Computed values

Task: estimate the optPBE-vdW result for a sheet of SnTiNb2S8 [Cm] (1 layer).
Answer: electronic DOS in a window of about ±0.2 eV centered on the Fermi energy 0.430 states/eV per atom